Computed values

formula & symmetry & system & theory & remark & result \\
\hline
Si$_2$H$_6$ on Ni/Si-terminated NiSi(111) in the presence of preadsorbed CH$_2$CHCH$_2$ (1.7 × 10¹⁴ cm⁻²) & - & in-plane cell area 1.16 nm² & optB88-vdW//rev-vdW-DF2 & the same calculation in rev-vdW-DF2 missed its lab check on clean surfaces; an adsorbed state may be short-lived; it may split as it lands; it binds differently on the clean surface & change in adsorption energy from the clean surface (positive if weaker) -0.26 eV \\
gallium monophosphide & - & tellurium–vacancy defect pair (TeP–VGa), charge state -2 & r2SCAN & - & Bader charge of P (mean over 3 atoms 2.7 Å from the defect's centre) -0.70 e; Bader charge of Ga (mean over 3 atoms 3.2 Å from the defect's centre) 0.73 e; Bader charge of Ga (mean over 6 atoms 3.9 Å from the defect's centre) 0.77 e; Bader charge of Ga (mean over 3 atoms 4.6 Å from the defect's centre) 0.78 e \\
solid Fe(C13H9)(C5H5) (C13H9 has SMILES c1ccc2c(c1)cc1cccc[c-]12) & - & molecular crystal, space group Cmc21, 2 formula units per primitive cell & r2SCAN+rVV10//rev-vdW-DF2 & the same calculation in rev-vdW-DF2 missed its lab check on differences between like compounds & static sublimation energy (no vibrations) 115.8 kJ/mol; sublimation enthalpy at 298 K 110.0 kJ/mol \\
α-aluminum(III) oxide & R$\bar{3}$c, rhombohedral & yttrium–zirconium defect pair (YAl–ZrAl), charge -1, spin 1, about C1 symmetry, nucleus: Al with 6 O at 1.73 to 2.05 Å, 3.64 Å from the atom with the most spin & PBEsol on HSE06 geometries & the isotropic part lacks core polarization & isotropic ²⁷Al hyperfine coupling a 12.0 MHz; axial ²⁷Al hyperfine coupling b (A∥ = a + 2b) 0.69 MHz \\
NH$_3$-mediated Si–Ge bond hydrolysis in SiH(GeH$_3$)$_2$–GeH$_3$ (SiGe cluster model) in water & - & direct reaction in 1 M etchant without forming an adduct, 3 extra explicit solvent waters & r2SCAN-D4/SMD//B3LYP-D4 & this method missed its lab check; the change with temperature is unreliable; ωB97M-V's barriers for Ge and SiGe are far above those from measured etch rates & log10 of the Eyring rate per bond in s⁻¹ (80 °C, 1 mol/L of etchant) 0.4 \\
amorphous Ga-Zn oxide (Ga:Zn = 5:1) & - & O atom (bonded to 2 Ga and 1 Zn; 2.90 Å from the defect) at an O vacancy holding one H (charge +1; as H on metal; the missing O was bonded to 3 Ga; nearest metals Ga at 1.8 Å, Ga at 2.3 Å, Ga at 3.1 Å, Zn at 3.1 Å and Ga at 3.5 Å) & HSE06 on r2SCAN geometries & such values missed their lab check; a learned potential made the glass & quadrupole coupling C_Q of ¹⁷O 5.52 MHz \\
(0001) face of β-Si$_3$N$_4$ bearing 6.0 NH$_2$ and 6.0 NH per 100 Å² & - & reaction N-H* + In(acac)3 → N-In(acac)2* + Hacac (first ligand exchange), in-plane supercell area of 1.50 nm² & r2SCAN+rVV10 & - & zero-point correction to the adsorption energy before reaction 0.04 eV; zero-point correction to the reaction energy (from the separated reactants to the separated products) 0.00 eV \\
W monomer at an A step (square microfacet) on Zr(0001) & - & - & r2SCAN+rVV10 & this method missed its lab check on metal adatoms; the adatom is metastable, as it's lower once it enters or rearranges the surface; the slab's magnetism may be an artefact & adsorption energy at the step's foot, from the free atom (negative if bound) -6.764 eV \\
CuAl & C2/m & interstitial Cl, having pushed one Cu off its site, cell with β = 125° & r2SCAN & not checked against measurements; a lower pair with a displaced host atom isn't counted & formation energy relative to that of Cl's most stable site (extreme Cu-rich limit, where a native defect costs no energy) 0.50 eV; formation energy relative to that of Cl's most stable site (extreme Al-rich limit, where a native defect costs no energy) 0.66 eV; formation energy relative to that of Cl's most stable site (chemical potentials midway between their two extremes) 0.43 eV \\
Ga$_2$O$_3$ in the amorphous phase & - & H atom (neighbours Ga at 1.49 Å (which has 3 O); nearest O at 2.08 and 2.69 Å) at interstitial H (charge -1; as H on metal; nearest metals Ga at 1.5 Å, Ga at 2.5 Å, Ga at 2.8 Å, Ga at 3.2 Å and Ga at 3.4 Å) & HSE06 on r2SCAN geometries & such values missed their lab check, which had only other elements; a learned potential made the glass; usually not the lowest form at this charge & quadrupole coupling C_Q of ²H 0.095 MHz; field-gradient asymmetry η 0.06 \\
carbon & Fd$\bar{3}$m, cubic & magnesium–nitrogen defect pair (MgC–NC), q = +1, S = 1, approx. C3v & r2SCAN on HSE06 geometries & such values missed their lab check; not corrected for spin contamination & zero-field splitting D (spin-spin part only) 2122 MHz; size of the zero-field splitting E (spin-spin part only) 0.00 MHz \\
migration of the B atom deeper into Ru at its (10$\bar{1}$1) surface & - & B at 1.5 at./nm², from its strongest binding site on the surface to its strongest within 2.15 Å below it & RPBE + harmonic transition-state theory on rescaled rev-vdW-DF2 geometries and vibrations & not checked against measurements & log10 of the rate constant in s⁻¹ (200 °C) -5.7; log10 of the rate constant in s⁻¹ (300 °C) -2.4; log10 of the rate constant in s⁻¹ (400 °C) 0.0 \\
bare Si(100), with buckled dimers (p(2×2)) & - & C atom (in C12H29N3Ta; bonded to 3 H and C; 1.6 Å above the adsorbate-free surface's top heavy atom; one of 2 alike) of reacted Ta(NtBu)(NEt2)3 (split into C12H29N3Ta (on Si) and C4H10N (on Si)), coverage 0.42 per nm² & HSE06 ΔSCF on r2SCAN+rVV10 geometries & its lab check passed, but had no case like this; other products may be lower & core-level C 1s binding energy (from the vacuum level of the adsorbate-free surface, calibrated to one measured line) 289.58 eV \\
product adduct in the gas-phase ligand-exchange reaction of SnCl$_2$ with SiH$_2$I$_2$ to give SnClI and SiH$_2$ClI & - & in the singlet electronic state & PBE0-D3(BJ)//ωB97X-D3(BJ) & not checked against measurements & enthalpy at 298 K relative to the separated reactants -55.9 kJ/mol \\
gaseous GaBr3(py) & - & name: tribromo(pyridine)gallium & binary-encounter-Bethe (BEB) theory on Hartree-Fock orbitals with an ωB97M-V threshold & this method missed its lab check & peak total electron-impact ionization cross section 25.4 Å² \\
an O vacancy near the interface of SiO2 on the polar faces of Al0.25Ga0.75N & - & 1.0 Å into the amorphous SiO2 from interface 1, the metal face, (0001), of Al0.25Ga0.75N against SiO2, at a site bonded to 1 Al + 1 Si & r2SCAN & one site in one model; one charge is only metastable; the same calculation in HSE06 missed its lab check & transition level above valence band of Al0.25Ga0.75N (0/-2) 3.35 eV \\
Si–N bond cleavage in Si(CH$_3$)$_2$(NH$_2$)-NHSiH$_3$ (a cluster model of SiCN) by H$_2$F$_3$⁻ in aqueous solution & - & associative pathway, 3 additional explicit waters, etchant concentration 1 mol/L & ωB97M-V/C-PCM//B3LYP-D4 & this method missed its lab check & Gibbs energy of the reactant complex relative to the separated reactants (25 °C) 11.5 kJ/mol; Gibbs energy of the first transition state relative to the separated reactants (Si-F forms and H transfer, 25 °C) 34.3 kJ/mol; Gibbs energy of the first intermediate relative to the separated reactants (adduct, 25 °C) -14.6 kJ/mol; Gibbs energy of the second transition state relative to the separated reactants (H transfer, 25 °C) 40.4 kJ/mol; Gibbs energy of the second intermediate relative to the separated reactants (adduct, 25 °C) 8.6 kJ/mol; Gibbs energy of the third transition state relative to the separated reactants (Si-F forms, 25 °C) 40.4 kJ/mol \\
amorphous oxide with a metal composition of In:Ga:Zn = 1:1:4 & - & In atom (bonded to 5 O; to 4 O without the defect; 3.39 Å from the defect) at an O vacancy (charge +2; the missing O was bonded to 1 In and 2 Zn; nearest metals Zn at 1.9 Å, Zn at 2.2 Å, Zn at 2.6 Å, In at 3.0 Å and In at 3.4 Å) & LAK on r2SCAN geometries & such values missed their lab check, which had only other elements; a learned potential made the glass & quadrupole coupling C_Q of ¹¹⁵In 263 MHz \\
the reactant complex of the gas-phase oxidative addition RhCl(CO) + PH3 → RhH(PH2)Cl(CO) & - & triplet & r2SCAN-D4//ωB97X-D3(BJ) & not checked against measurements & enthalpy at 298 K relative to the separated reactants -107.4 kJ/mol \\
amorphous In-Ga-Zn oxide (In:Ga:Zn = 1:1:2) & - & O atom (neighbours Zn at 1.88 Å (which has 4 O), Zn at 1.98 Å (4 O), Zn at 2.01 Å (4 O), In at 2.27 Å (5 O)), defect-free, quenched sample 7, 1 eV broadening, energy scale calibrated to ZnO's measured peak & LAK with a full core hole on r2SCAN geometries & such values missed their lab check; a learned potential made the glass & peak energy of the O K-edge absorption (5th of 5 peaks) 546.9 eV \\
anatase titanium(IV) oxide & I4$_1$/amd, tetragonal & vanadium substitutional on titanium, charge -1, spin 1, about C2v symmetry, nucleus: Ti with 6 O at 1.88 to 1.99 Å, 3.75 Å from the atom with the most spin, mean of 2 alike & PBEsol on HSE06 geometries & - & net spin on the atom (in its Voronoi cell) 0.039 electrons \\
amorphous indium-zinc oxide (2:1 In:Zn) & - & O atom (bonded to 2 In and 1 Zn; 3.26 Å from the defect) at an O vacancy with one H 2.8 Å away (charge -1; as H on metal; the missing O was bonded to 3 In; the metals nearest to the vacant site are In at 1.4 Å, Zn at 2.0 Å, Zn at 2.4 Å, In at 2.5 Å and Zn at 3.2 Å) & r2SCAN & such values missed their lab check; a learned potential made the glass; the structure isn't a minimum in HSE06; it may ionize in a larger cell; metals trap two of the electrons, and in HSE06 such forms are almost never as stable as charge +1 & quadrupole coupling C_Q of ¹⁷O 5.31 MHz; field-gradient asymmetry η 0.60 \\
WF$_6$ on hexagonal La$_2$O$_3$(0001) after fluorination, bearing 15.0 F per square nanometre & - & undissociated, 0.83 molecules/nm² & rev-vdW-DF2//r2SCAN+rVV10 & not checked against measurements; one of several forms of this termination; the surface is metastable, as it has a lower form & adsorption energy (negative if bound) -0.28 eV \\
Sr/Si co-doped zinc-blende AlN (16.7% Sr and 16.7% Si, as fractions of cation sites) & - & cell and ions relaxed to zero stress, single Al$_{32}$Sr$_8$Si$_8$N$_{48}$ SQS cell & r2SCAN+rVV10 & - & effective coordination number of Al 3.8; mean bond length of Al 1.903 Å; effective coordination number of Si 3.8; mean bond length of Si 1.784 Å; effective coordination number of Sr 4.0; mean bond length of Sr 2.366 Å \\
amorphous W72B18N10 & - & melt-quenched, atoms at rest & r2SCAN + Kubo-Greenwood on PBEsol geometries & this method missed its lab check on glasses; a learned potential made the glass & residual resistivity 163 μΩ cm \\
amorphous oxide with a metal composition of In:Ga:Zn = 1:3:2 & - & Zn atom (bonded to 4 O; 3.30 Å from the defect) at an O vacancy (charge 0; the missing O was bonded to 1 In and 2 Ga; nearest metals Ga at 1.6 Å, Ga at 1.8 Å, In at 2.5 Å, Ga at 3.0 Å and Zn at 3.2 Å) & r2SCAN & such values missed their lab check; a learned potential made the glass & quadrupole coupling C_Q of ⁶⁷Zn -23.1 MHz; field-gradient asymmetry η 0.83 \\
C-type yttrium sesquioxide & - & calcium–fluorine defect pair (CaY–FO), charge -1, spin 1/2, on the Y site with 6 O at a mean 2.28 Å, about C1 symmetry, nucleus: Y with 5 O at 2.22 to 2.33 Å and 1 F at 2.42 Å, 4.0 Å from the atom with the most spin & HSE06 & - & net spin on the atom (in its Voronoi cell) 0.135 electrons; net s spin on the atom (in its PAW sphere) 0.008 electrons; net p spin on the atom (in its PAW sphere) 0.026 electrons; net d spin on the atom (in its PAW sphere) 0.058 electrons; net f spin on the atom (in its PAW sphere) 0.004 electrons \\
O vacancy close to the Si(001)/HfO$_2$ interface & - & 1.1 Å into the amorphous HfO2 from interface 1, the upper (001) face of Si against HfO2, total charge 0, reaction: the O vacancy + H2 → 2 H on its cations & HSE06 + transition-state theory with a kT/h prefactor & one path at one site in one model; the bonds that change differ from those named; an end point may not be fully relaxed; more than one step, with one saddle converged; the reactants have a lower arrangement; not checked against measurements & log10 of the zero-point-corrected forward rate per second (at 125 °C) 5.9; log10 of the zero-point-corrected forward rate per second (at 400 °C) 9.0 \\
AlCpCl2 adsorbed on Al/Cu-terminated θ-CuAl2(101) & - & - & rev-vdW-DF2 & this method missed its lab check & adsorption energy (negative if bound) -1.67 eV; formation energy (against Al(s), CH4(g), HCl(g) and H2(g)) 1.99 eV \\
the gas-phase ligand exchange VCl4 + SiH(CH3)3 → VHCl3 + SiCl(CH3)3 & - & - & CCSD(T)//ωB97X-D3(BJ) & not checked against measurements & reaction enthalpy at 298 K 18.9 kJ/mol \\
2H-tungsten(IV) selenide & - & nitrogen–phosphorus defect pair (NSe–PSe), 2H polytype, at the measured lattice, charge 0, C1 symmetry, local vibrational mode: the 3rd highest of 7 & r2SCAN & - & harmonic wavenumber 567 cm-1; harmonic wavenumber (¹⁵N in place of ¹⁴N at the defect's N) 549 cm-1 \\
monoclinic zirconium(IV) oxide & P2$_1$/c, monoclinic & aluminum–gallium defect pair (AlZr–GaZr), charge state -2 & r2SCAN & such values missed their lab check, which had only other elements & initial-state Zr 3d binding-energy shift from the perfect crystal (one atom 3.0 Å from the defect's centre) -0.56 eV; initial-state Zr 3d binding-energy shift from the perfect crystal (one atom 3.9 Å from the defect's centre) -0.54 eV; initial-state Zr 3d binding-energy shift from the perfect crystal (one atom 4.2 Å from the defect's centre) -0.37 eV \\